Calculated properties

Task: estimate the HSE06 on r²SCAN geometries result for an In atom (bonded to 6 O; 3.91 Å from the defect) (the higher in coupling of 2 such) at an O vacancy holding one H (charge -1; as H on metal; the missing O was bonded to 2 In and 2 Zn; nearest metals In at 2.0 Å, Zn at 2.0 Å, In at 2.5 Å, Zn at 2.8 Å and Ga at 3.6 Å) in amorphous InGaZnO4 (remark: such values missed their lab check, which had only other elements; a learned potential made the glass; it may ionize in a larger cell; metals trap two of the electrons, and in HSE06 such forms are almost never as stable as charge +1).
Answer: quadrupole coupling C_Q of ¹¹⁵In 326 MHz